{"formula": "Sr₂GaBiO₆ (strontium gallium bismuth oxide)", "sg": "C2/m", "xc": "HSE", "calculated smallest direct gap [eV]": 1.822}
{"formula": "SrMg2PAs", "sg": "I4mm", "xc": "LDA", "ΔE_f [eV per atom]": -0.9}
{"formula": "ordered Sc₀.₇₅Al₀.₂₅N", "sg": "I4/mmm", "case": "at 5 gigapascals", "xc": "r²SCAN", "lattice parameter a [Å]": 4.406, "c [Å]": 8.688, "theoretical density [g cm⁻³]": 4.290, "nearest-neighbor distance averaged over all atoms [Å]": 2.137, "shortest N nearest-neighbour distance [Å]": 2.069, "first-shell N bond distance (max.) [Å]": 2.275}
{"formula": "BeCdGeS3O", "sg": "P1", "case": "-2% biaxial strain in the (010) plane", "xc": "WC", "calculated smallest direct gap [eV]": 1.820}